DFT results

hybrid DFT (HSE06) gives Vac_Ag in monoclinic BaAgScSe3 (P2_1/m) a charge-state transition level (0/-) referenced to the VBM of 0.03 eV and a charge-state transition level (0/-) under the CBM of 1.39 eV.

r²SCAN with HSE06 band edges gives Ni_Ga in gallium arsenide (GaAs) an emission FWHM at room temperature for electron capture in charge state 0 of 0.24 eV.

r²SCAN+rVV10 with HSE06 band edges predicts that Vac_Se in monoclinic Mg4SnSe6 (Cc) (site 4a: 0.12 0.27 0.29) (remark: further charges may be stable) has an emission FWHM at room temperature for electron capture in charge state +2 of 0.63 eV.

hybrid DFT (HSE06) gives Cl_O in orthorhombic La2Zn2O5 (Pnma) (8d: 0.04, 0.64, 0.92) a charge-state transition level (+/-) referenced to the VBM of 2.66 eV and a charge-state transition level (+/-) under the CBM of 0.74 eV.